Calculated properties

Task: estimate the DFT (r2SCAN) result for ordered Ta1.5Nb0.5N (P3m1, trigonal).
Answer: electron-phonon resistivity at 300 K 18.8 uOhm cm

Q: What does DFT (PBEsol) give for Ti3GaB4 (Pmmm, orthorhombic)?
A: The electron-phonon resistivity at 300 K is 23.5 uOhm cm.

Task: estimate the DFT (PBEsol) result for ZrPt2Cu (I4/mmm, tetragonal).
Answer: electron-phonon resistivity at 300 K 9.9 uOhm cm

Q: What does DFT (PBEsol) give for SrRhNi (Imma, orthorhombic) (lattice parameters set to CaRhNi values)?
A: The electron-phonon resistivity at 300 K is 19.4 uOhm cm.

Task: estimate the DFT (r2SCAN) result for V3ZnCu (I4mm, tetragonal).
Answer: electron-phonon resistivity at 300 K 49.6 uOhm cm

Task: estimate the DFT (PBEsol) result for Mg7In (Fm-3m, cubic).
Answer: electron-phonon resistivity at 300 K 5.4 uOhm cm

Task: estimate the DFT (PBEsol) result for WIrCu (P4/nmm) (on the lattice of RuIrCu).
Answer: electron-phonon resistivity at 300 K 11.5 uOhm cm

Q: What does DFT (PBEsol) give for Ti4Mo (R-3m, rhombohedral)?
A: The electron-phonon resistivity at 300 K is 67.5 uOhm cm.
Experimentally, Ti0.8Mo0.2 (alloy, Im-3m) has a resistivity of 118 μΩ cm (298 K).

Q: What does DFT (PBEsol) give for Sc3Ru2Pt (P4/mmm, tetragonal)?
A: The electron-phonon resistivity at 300 K is 6.1 uOhm cm.

Task: estimate the DFT (r2SCAN) result for YCu2Ge2 (I4/mmm).
Answer: electron-phonon resistivity at 300 K 14.1 uOhm cm

Task: estimate the DFT (PBEsol) result for ZrNbW2C2 (Pm).
Answer: electron-phonon resistivity at 300 K 26.4 uOhm cm

Task: estimate the DFT (PBEsol) result for TiNbGe2Si2 (C2, monoclinic).
Answer: electron-phonon resistivity at 300 K 13.5 uOhm cm